crystal & symmetry & method & result \\
\hline
cubic ScHfCu4 & F-43m & r²SCAN & V/N 15 Å³ per atom \\
monoclinic BiCuSe3 & C2/m & r2SCAN+rVV10 & Bi 6s PDOS per atom integrated over occupied states 2.0; band center ε_6s − EF of occupied Bi states -11.06 eV; Bi 6p PDOS per atom integrated over occupied states 2.3; Cu 3d PDOS per atom integrated over occupied states 9.6; band center ε_3d − EF of occupied Cu states -3.00 eV; Se 4p PDOS per atom integrated over occupied states 4.5 \\
Ti2CrAu & P4/mmm & r²SCAN & elastic tensor component C11 206 GPa; elastic tensor component C12 99.3 GPa; elastic tensor component C13 115 GPa; elastic tensor component C33 175 GPa; elastic tensor component C44 63.5 GPa; elastic tensor component C66 50.2 GPa \\
triclinic C21H44LiN3Si2 & P1 & r2SCAN+rVV10 & H 1s PDOS per atom integrated over occupied states 0.7; occupied H 1s band center relative to the valence band maximum -5.33 eV \\
Ca3ThZr2N6 & C2/m & r²SCAN & V/N 14 Å³ per atom \\
orthorhombic La4IrSe3 & Cmmm & r2SCAN+rVV10 & absorptive part of the interband relative permittivity at 3 eV 9.6; absorptive part of the interband relative permittivity at 5 eV 7.9 \\
orthorhombic Ba2Au3As & Fmmm & r²SCAN & As 4p PDOS per atom integrated over occupied states 4.4; band center ε_4p − EF of occupied As states -2.64 eV \\
Na3Tl3SrI8 & R-3m & r2SCAN+rVV10 & Bader partial charge averaged over Na sites 0.87 e; Bader partial charge averaged over Tl sites 0.60 e; Bader partial charge averaged over Sr sites 1.54 e; Bader partial charge averaged over I sites -0.74 e \\
trigonal HfNi2P2 & P-3m1 & r²SCAN & Fermi-level density of states 0.51 per eV per atom \\
triclinic Tl2U3O8(IO3)4 & P-1 & r²SCAN & I–O nearest-neighbor distance 1.79 Å; U–O nearest-neighbor distance 1.80 Å; Tl–O nearest-neighbor distance 2.75 Å \\
Nb2W3Mo & Imma & r²SCAN & formation energy from the elements 0.0 eV/atom \\
monoclinic Ca2Zn(BO3)2 & C2/m & r²SCAN & Bader partial charge averaged over Ca sites 1.63 e; Bader partial charge averaged over Zn sites 1.41 e; Bader partial charge averaged over B sites 2.39 e; Bader partial charge averaged over O sites -1.58 e \\
trigonal LiPuCl6 & P-31m & r2SCAN+rVV10 & highest spin moment in any atom-centred sphere 3.27 μ_B \\
monoclinic Rb2BaUSe4 & P2/m & r2SCAN+rVV10 & formation energy from the elements -1.8 eV/atom \\
Gd2YIrAu2In3 & Amm2 & r²SCAN & N_5d(EF) of Gd in states/(eV·Gd atom) 0.68; N_4f(EF) of Gd in states/(eV·Gd atom) 0.038; N_4d(EF) of Y in states/(eV·Y atom) 0.74; N_5d(EF) of Ir in states/(eV·Ir atom) 0.45; N_5d(EF) of Au in states/(eV·Au atom) 0.059; N_5s(EF) of In in states/(eV·In atom) 0.025 \\
triclinic HfZr8Co2 & P-1 & r²SCAN & formation energy from the elements 0.0 eV/atom \\